DFT results

With r2SCAN+rVV10, we obtain for monoclinic C12H12N2O2 (P21/c) a CB effective mass m_e* at 32° from the a* direction of 1.2 mₑ, an electron mass parallel to the b-axis of 2.0 mₑ and an electron mass 7° off the [101] direction of 2.0 mₑ.